Ca6HfO8 (Fm-3m) | DFT-HSE06 | calculated band gap: 5.7 eV
Y6N5F (C2/m), (010) surface, 15.5 Å film | DFT-HSE06 (remark: doubtful) | work function: 3.0 eV
Pb3SeTe2 (Pmmn) | HSE12 | calculated band gap: 1.1 eV
Cd2HgSSe2 (I-4m2), (100) surface, 6.4 Å film | PBEsol+D3 | surface energy: 0.5 J/m2
Cl2CuK(11-20) surface (R-3m), 9.7 Å thin film | HISS | ionization energy: 7.1 eV
YSc3Pd8Cu4 (Immm) | BEEF-vdW | density of states within about 0.4 eV of the Fermi level: 0.334 states/eV per atom
Te4Tl4Zr (C2/m) | DFT-PBEsol | shear modulus (Hill average): 11.29 GPa | Young's modulus (Hill average): 28.73 GPa | Poisson's ratio (Hill average): 0.273 | longitudinal speed of sound in a polycrystal: 2.108 km/s | transverse speed of sound in a polycrystal: 1.179 km/s
ScBiO3 (R-3), neutral Bi-on-Sc antisite, 30-atom cell, from the pure elements | vdW-DF3-opt2 | defect formation energy: 6.4 eV
SiTaV (P4/nmm) | LAK | density of states within about 0.4 eV of the Fermi level: 0.500 states/eV per atom
Al2IrMg4Pt (P-6m2) | DFT (LDA) | density of states within about 0.4 eV of the Fermi level: 0.443 states/eV per atom
CrNiPt2 (P4/mmm), W_Cr, x_W = 25% | DFT-r2SCAN | lattice constant a: 3.844 Å | lattice constant c: 3.743 Å | mean distance from the doped site to its 12 nearest neighbours: 2.673 Å | change in volume per atom: 1.199 %
Nb2Sb2TiZr3 (I4mm) | DFT-r2SCAN | bulk modulus: 126 GPa